Computed values

## Hf₃GeO₈ (#215)
r2SCAN results
maximum thickness-shear-mode (TSM) coupling coefficient k²: 4.3 %
largest effective transverse piezoelectric coefficient of a clamped film: 1.11 C/m2
energy harvesting figure of merit in the optimum orientation: 6.9 GPa